## IGZO (InGaZnO<sub>4</sub>) in P2/m, oxygen self-interstitial (O<sub>i</sub>), Ga and Zn ordered in rows, charge +1, spin 1/2, about Cs symmetry, nucleus: In with 6 O at 2.12 to 2.31 Å, 2.31 Å from the atom with the most spin
r²SCAN on HSE06 geometries results
remark: the state is in doubt
indium-115 quadrupole coupling constant eQV_zz/h: 183 MHz
spin density integrated over the atom's Voronoi cell: -0.002 electrons

## bixbyite In2O3 in Ia-3, Al on In's site, charge +1, spin 1/2, on the In site with 6 O at a mean 2.19 Å, about C2 symmetry, nucleus: In with 6 O at 2.12 to 2.24 Å, 5.1 Å from the atom with the most spin, mean of 2 alike
PBEsol on HSE06 geometries results
indium-115 quadrupole coupling constant eQV_zz/h: -129 MHz
spin density integrated over the atom's Voronoi cell: 0.000 electrons